{"compound": "O-site vacancy in 2:1 In:Zn amorphous oxide (cation atomic ratio)", "system": "mean across sites, E_F at CBM, reservoir ½O2", "method": "DD-PBE0", "remark": "a learned potential made the glass; not checked against measurements; some of its traps are shallow in r2SCAN, and may ionise in a larger cell", "energy of formation for charge state 0 [eV]": 3.10}
{"compound": "CH3C(N)NC(CH)O(a) → CH3C(N)N(a) + CHCO(a) on the copper (111) surface", "method": "rev-vdW-DF2", "remark": "this method missed its lab check", "activation barrier relative to the adsorbed reactant [eV]": 1.02}
{"compound": "an O vacancy near the interface of nitrided SiO2 on Si(001)", "system": "5.0 Å into the amorphous SiO2 from interface 1, total charge 0, reaction: Si-Si + H2 → Si-H + H-Si", "method": "r²SCAN + harmonic transition-state theory", "remark": "one path at one site in one model; only H's modes are counted; no tunnelling; not checked against measurements", "ratio of forward rate constants for H and D, k_f(H)/k_f(D), at 125 °C": 1.6, "ratio of forward rate constants for H and D, k_f(H)/k_f(D), at 400 °C": 1.8, "reverse H/D kinetic isotope effect at 125 °C": 2.9, "reverse H/D kinetic isotope effect at 400 °C": 2.0}
{"compound": "amorphous In-Ga-Zn oxide (In:Ga:Zn = 4:2:3)", "system": "In atom (neighbours O at 2.11, 2.17, 2.19, 2.26 and 2.35 Å; H at 1.83 Å; nearest metal In at 3.03 Å; 1.83 Å from the defect) at an O vacancy holding one H (charge +1; as H on metal; the missing O was bonded to 3 In; nearest metals In at 2.0 Å, In at 2.5 Å, Zn at 2.8 Å, In at 2.9 Å and In at 3.3 Å)", "method": "DFT (r2SCAN)", "remark": "not checked against measurements; a learned potential made the glass; without the cell's charged background, about 0.2 eV higher per unit of positive charge; with the core hole its sign may differ", "ΔE_B(In 1s, initial state) with respect to the pristine-film In average [eV]": -0.09, "initial-state chemical shift of the In 1s XPS binding energy from the same atom's defect-free value [eV]": 0.34}